Relaxed structures from a DFT study of C on N's site in a stack of amorphous HfO2 between TiN(001) electrodes with 5.2 more O per nm²

They can include metastable forms and reference structures, such as a clean host or a free molecule. Learned potentials proposed many of the starting structures, and made any amorphous part.

A periodic cell (CHf53N64O118Ti65), relaxed in r2SCAN:
301
Lattice="10.79 0 0 0 10.79 0 0.7237 -0.3621 28.615" pbc="T T T"
Ti 10.071 3.131 0.045
N 2.091 10.213 0.025
Ti 4.328 10.671 0.023
N 3.882 1.912 0.124
N 9.666 5.21 0.082
N 2.992 6.072 0.107
N 7.194 6.881 0.12
Ti 2.478 8.16 0.056
N 8.846 9.372 0.112
N 6.333 0.259 0.2
N 10.455 1.091 0.225
N 7.975 2.725 0.221
N 1.35 3.543 0.193
N 5.532 4.402 0.176
N 0.507 7.711 0.16
N 4.751 8.573 0.164
Ti 6.378 0.272 2.229
N 8.409 0.657 2.215
Ti 10.444 1.037 2.238
N 1.768 1.487 2.183
Ti 3.89 1.913 2.227
N 5.927 2.319 2.215
Ti 7.964 2.72 2.233
N 10.065 3.15 2.198
Ti 1.366 3.545 2.249
N 3.439 3.982 2.173
Ti 5.525 4.379 2.219
N 7.592 4.811 2.193
Ti 9.655 5.242 2.243
N 0.936 5.639 2.188
Ti 3.004 6.055 2.222
N 5.1 6.478 2.184
Ti 7.203 6.888 2.234
N 9.239 7.301 2.187
Ti 0.475 7.745 2.218
N 2.59 8.147 2.16
Ti 4.708 8.563 2.202
N 6.772 8.969 2.186
Ti 8.854 9.383 2.216
N 0.098 9.796 2.241
Ti 2.118 10.218 2.208
N 4.254 10.626 2.171
Ti 1.769 1.488 4.316
N 3.848 1.906 4.336
Ti 10.063 3.143 4.318
N 1.357 3.567 4.346
Ti 3.441 3.974 4.306
N 5.509 4.39 4.335
Ti 7.585 4.803 4.337
N 9.656 5.228 4.33
Ti 0.938 5.639 4.316
N 3.016 6.055 4.313
Ti 5.092 6.47 4.333
N 7.17 6.889 4.316
N 0.522 7.722 4.332
Ti 2.605 8.144 4.314
N 4.676 8.553 4.315
Ti 6.747 8.971 4.331
N 8.824 9.382 4.337
N 2.182 10.214 4.316
Ti 4.256 10.631 4.292
N 6.336 0.249 4.353
Ti 8.409 0.663 4.367
N 10.48 1.078 4.353
Ti 5.926 2.315 4.355
N 7.993 2.731 4.353
Ti 9.242 7.31 4.353
Ti 10.891 9.806 4.375
Ti 1.366 3.556 6.444
Ti 9.675 5.202 6.443
Ti 2.994 6.025 6.408
N 5.09 6.466 6.441
Ti 7.184 6.894 6.407
Ti 0.52 7.729 6.438
Ti 4.676 8.593 6.416
Ti 2.211 10.243 6.436
N 4.26 10.63 6.439
Ti 6.307 0.255 6.487
N 8.406 0.665 6.501
Ti 10.494 1.104 6.457
N 1.772 1.501 6.481
Ti 3.84 1.899 6.469
N 5.92 2.305 6.495
Ti 8.005 2.712 6.467
N 10.074 3.151 6.464
N 3.433 3.97 6.458
Ti 5.509 4.341 6.458
N 7.588 4.804 6.469
N 0.94 5.642 6.465
N 9.243 7.314 6.488
N 2.599 8.139 6.461
N 6.737 8.967 6.485
Ti 8.79 9.408 6.453
N 10.902 9.806 6.5
N 10.521 1.098 8.526
N 3.82 1.909 8.515
N 7.995 2.731 8.523
N 1.362 3.57 8.544
N 9.656 5.242 8.472
N 2.995 6.03 8.452
Ti 5.105 6.422 8.534
N 7.177 6.889 8.456
N 0.537 7.755 8.539
N 4.641 8.563 8.507
N 8.791 9.382 8.548
N 2.204 10.234 8.497
N 6.323 0.22 8.577
C 5.552 4.358 8.583
Ti 2.644 8.136 8.62
Ti 7.604 4.809 8.701
Ti 0.955 5.628 8.736
Ti 9.195 7.346 8.655
Ti 10.935 9.84 8.669
Ti 8.416 0.657 8.837
Ti 1.765 1.526 8.844
Ti 6.662 8.93 8.794
Ti 5.929 2.31 8.854
Ti 10.062 3.157 8.888
Ti 3.43 3.975 8.873
Ti 4.224 -0.099 9.017
O 5.037 6.215 10.376
O 0.678 5.799 10.501
O 2.636 7.986 10.495
O 0.271 9.808 10.527
O 8.629 0.81 10.564
O 9.975 3.417 10.592
O 7.647 4.918 10.599
O 9.324 7.367 10.562
O 6.403 8.559 10.588
O 4.145 0.184 10.716
O 1.866 1.489 10.707
O 5.678 2.397 10.656
O 3.659 3.862 10.665
Hf 5.748 4.446 11.242
Hf 0.635 7.853 11.298
Hf 9.624 5.231 11.611
Hf 4.334 7.619 11.633
Hf 7.935 8.418 11.935
Hf 3.783 2.021 11.954
Hf 1.016 0.209 12.09
O 7.354 10.365 12.407
Hf 8.461 1.292 12.506
O 7.347 2.872 12.583
O 5.44 6.092 12.742
O 10.889 6.563 12.716
O 9.731 8.907 12.685
O 1.594 9.124 12.656
O 8.294 6.477 12.828
O 2.959 6.819 12.882
O 10.466 1.368 12.989
O 2.424 3.428 13.044
O 4.879 3.637 12.999
O 4.526 9.024 13.001
O 2.579 0.827 13.169
O 10.015 4.165 13.188
O 4.996 1.142 13.584
O 6.982 8.277 13.752
Hf 3.416 5.12 13.873
Hf 6.103 10.12 14.04
Hf 0.704 3.307 14.138
Hf 9.745 7.459 14.151
Hf 2.816 8.63 14.275
Hf 6.313 2.766 14.392
Hf 6.623 6.308 14.433
O 7.533 1.047 14.48
O 7.373 4.475 14.718
O 1.65 4.957 14.962
O 0.798 7.815 14.973
Hf 3.335 0.954 15.199
O 4.884 5.254 15.25
O 4.389 9.864 15.274
O 1.878 10.137 15.275
O 9.252 8.898 15.51
O 1.723 2.114 15.59
O 8.546 6.476 15.558
O 3.209 7.09 15.552
O 10.178 3.323 15.82
O 10.105 0.667 15.866
O 4.783 2.4 15.86
O 6.84 9.928 16.023
O 6.186 7.327 16.205
Hf 11.001 9.566 16.301
O 7.4 2.702 16.431
Hf 8.709 4.519 16.362
Hf 8.213 0.717 16.537
Hf 1.385 6.488 16.53
Hf 11.165 2.007 17.148
Hf 4.567 6.402 17.103
Hf 7.897 8.216 17.056
O 3.556 0.444 17.211
O 10.494 5.523 17.162
Hf 5.094 9.832 17.32
O 0.634 8.037 17.539
Hf 5.686 2.751 17.676
O 5.785 4.757 17.843
O 4.059 8.249 17.794
O 9.007 9.891 17.757
O 0.793 0.073 17.856
O 6.459 0.787 17.911
O 2.732 5.808 17.888
O 9.364 1.673 18.143
O 8.429 4.317 18.332
O 8.191 6.686 18.309
O 6.532 8.877 18.51
O 1.747 2.234 18.624
Hf 2.648 0.424 19.043
Hf 9.971 5.894 19.085
O 4.533 2.056 19.225
O 10.695 3.939 19.428
O 4.933 6.449 19.391
Hf 10.091 10.497 19.423
O 4.563 10.259 19.455
O 6.829 2.847 19.64
Hf 6.882 5.471 19.593
Hf 8.893 2.858 19.855
O 9.682 8.386 19.874
Hf 6.292 0.668 19.987
Hf 2.92 6.112 20.011
O 0.921 6.543 20.006
O 1.319 9.909 19.986
O 2.952 4.114 20.15
Hf 5.254 8.357 20.227
O 8.322 0.664 20.339
O 10.598 1.518 20.485
Hf 1.282 2.969 20.609
O 8.687 5.071 20.624
O 7.144 7.286 20.591
O 3.063 8.019 20.785
O 2.669 1.35 20.864
Hf 4.468 3.039 21.017
Hf 0.78 8.323 21.079
O 5.673 4.647 21.332
O 6.427 9.755 21.264
Hf 8.487 8.478 21.6
O 10.163 9.907 21.581
O 5.534 1.439 21.748
O 8.911 2.887 21.966
O 0.593 4.31 22.037
O 2.992 5.912 22.142
O 9.875 7.147 22.136
O 5.223 7.419 22.151
Hf 9.579 0.968 22.359
O 3.877 9.996 22.416
O 3.04 2.996 22.566
Hf 9.438 4.995 22.651
Hf 2.728 0.82 22.868
O 0.705 1.409 23.001
O 1.405 8.367 23.023
O 8.145 10.311 22.957
Hf 5.811 -0.16 23.146
Hf 3.478 7.861 23.061
Hf 5.868 5.618 23.153
O 7.732 5.979 23.194
Hf 2.013 4.732 23.462
O 4.235 1.152 24.216
O 6.413 3.77 24.246
O 10.891 5.741 24.185
O 6.83 1.123 24.401
O 9.296 3.886 24.411
O 3.94 4.517 24.407
O 6.566 9.199 24.447
O 9.443 1.183 24.529
O 1.862 -0.041 24.57
O 2.411 6.614 24.614
O 4.963 6.804 24.571
O 9.65 8.836 24.607
Hf 11.22 7.717 24.748
O 4.019 9.079 24.686
O 1.219 3.355 24.85
Hf 4.868 2.83 25.101
Hf 8.298 10.173 25.113
Hf 11.399 1.46 25.21
Hf 7.92 2.627 25.234
Hf 10.496 4.612 25.946
Hf 5.578 8.271 25.945
Hf 3.668 5.781 26.066
Hf 2.949 9.932 26.102
O 1.222 8.833 26.36
O 6.231 2.524 26.563
O 10.168 6.665 26.566
O 10.239 -0.194 26.736
O 8.077 0.986 26.738
O 2.261 1.052 26.745
O 8.48 4.211 26.728
O 7.501 8.812 26.724
O 10.634 2.672 26.8
O 4.027 3.781 26.763
O 1.688 5.247 26.755
O 5.683 6.251 26.795
O 3.585 7.804 26.817
O 4.941 10.148 26.789
Ti 11.345 9.559 28.037
Ti 9.124 0.395 28.216
Ti 6.719 1.907 28.23
Ti 10 6.879 28.365
Ti 8.283 4.432 28.514
Ti 7.528 8.614 28.547
Ti 2.447 1.152 28.58
Ti 4.177 3.578 28.601
Ti 1.672 5.24 28.59
Ti 5.876 6.121 28.588
